Calculated properties

HSE06 hybrid DFT predicts that VNi3Se4 in P-42m has a calculated band gap of 0.00 eV.
HSE06 hybrid DFT predicts that Mg₅Ni₃O₈ in R3̄m, no. 166 (collinear up-up-down state) has a calculated band gap of 4.85 eV.
HSE06+D3(BJ) predicts that Ba2BiSb3Se8 in Cm has a calculated band gap of 0.83 eV.
HSE06 hybrid DFT predicts that PbHgSe₂ in P3m1, no. 156 has a calculated band gap of 1.05 eV.
HSE12s gives Co₃Cu₅ in P4/mmm, no. 123 a calculated band gap of 0.00 eV.
HSE06+D3 gives C8H6Te2 in P21/c a calculated band gap of 2.83 eV.
HSE06 hybrid DFT gives ordered Hg₀.₂₅Cd₀.₇₅Te in R3m, no. 160 a calculated band gap of 0.91 eV. In experiments on Hg0.25Cd0.75Te (alloy, F-43m), the optical gap is 1.03 eV (film, electrodeposited, annealed at 300 C, optical absorption).
HSE06 hybrid DFT gives Sn₂SbTeSe₃ in C2, no. 5 a calculated band gap of 0.00 eV.
r2SCAN0 predicts that C₄H₄O₂ in P2₁, no. 4 has a calculated band gap of 6.00 eV.
DFT (PBEsol) predicts that Ag₂AuSb₄ in C2/m, no. 12 ((001) biaxial strain, ε = +1%) has a calculated band gap of 0.00 eV.
TM gives ordered Mg₅N₂Se₀.₅S₁.₅ in P1, no. 1 a calculated band gap of 1.44 eV.
GW (G0W0 from r2SCAN) gives CsCl-type CsBr in Pm-3m (-1.6% biaxial strain in the (110) plane) a calculated band gap of 6.99 eV. Experimentally, unstrained CsBr (CsCl type, Pm-3m) has a band gap of 7.3 eV (mostly low-temperature values).
HSE06 hybrid DFT gives ordered Hf₀.₂₅Zr₀.₇₅S₁.₅Se₀.₅ in R3̄m, no. 166 (at the lattice parameters of TiZr₃S₆Se₂) a calculated band gap of 0.70 eV.
DFT (PBEsol) predicts that ZrBi₂Sb in Cmc2₁, no. 36 has a calculated band gap of 0.00 eV.
HSE06 hybrid DFT predicts that LaCrO₃ in R3̄c, no. 167 ((101̄0) biaxial strain, ε = +3%) has a calculated band gap of 4.37 eV. Experiment gives unstrained LaCrO3 (orthorhombic, Pnma) an optical gap of 3.4 eV (optical measurement).
MS0 gives In₄Sn₄BiSb₃ in P3m1, no. 156 a calculated band gap of 0.00 eV.
LAK gives delafossite YCuO2 in R-3m a calculated band gap of 3.01 eV. In the lab, YCuO2 (phase not stated) shows an optical gap of 3.5 eV.
HSE06 hybrid DFT gives NiPdIn₂ in Pmm2, no. 25 ((001) biaxial strain, ε = +0.5%) a calculated band gap of 0.00 eV.
TPSSh predicts that ordered Cd₀.₄Hg₀.₄Zn₀.₂Se₀.₆S₀.₄ in Cm, no. 8 ((100) biaxial strain, ε = +2%) has a calculated band gap of 0.80 eV.
HSE06 hybrid DFT predicts that YRhH₆ in R3̄m, no. 166 has a calculated band gap of 1.91 eV.
PBEsol0 predicts that Cs₂ThCl₆ in Fm3̄m, no. 225 has a calculated band gap of 7.17 eV.
DFT-LDA gives Mn2Ag2AsS6 in C2/m (spins ferromagnetic) a calculated band gap of 0.00 eV.
HSE06 hybrid DFT gives TaRh in Pnma, no. 62 a calculated band gap of 0.00 eV. Experimentally, TaRh (phase not stated) has a band gap of 0 eV (a metal, no gap).
HSE06+D3 gives C5FeO5 in C2/c (at 0.5 GPa) a calculated band gap of 4.85 eV.